{"formula": "HCHO on acac-precovered Ir(111) (3.1 acac/nm²)", "case": "1.61 nm² cell, acac: acetylacetonate", "xc": "rev-vdW-DF2", "remark": "the layer rearranges into a higher form than its reference, and a lower one may exist; the layer has a lower arrangement that the search missed; the search may have missed a lower arrangement of the layer", "d(C_ads–Ir_surf), shortest [Å]": 2.12, "d(O_ads–Ir_surf), shortest [Å]": 2.04, "carbon–hydrogen bond length in the adsorbate [Å]": 1.10, "carbon–oxygen bond length in the adsorbate [Å]": 1.40}